DFT results

## In-Ga-O in the amorphous phase (In:Ga at. ratio 1:5), O atom (bonded to 3 Ga; 2.56 Å from the defect) at an O vacancy holding two H (charge 0; as two H on metals; the missing O was bonded to 1 In and 3 Ga; nearest metals Ga at 2.1 Å, Ga at 2.1 Å, In at 2.3 Å, Ga at 2.8 Å and In at 3.5 Å)
LAK on r²SCAN geometries results
remark: such values missed their lab check; a learned potential made the glass
¹⁷O quadrupole coupling C_Q (eQV_zz/h): 5.95 MHz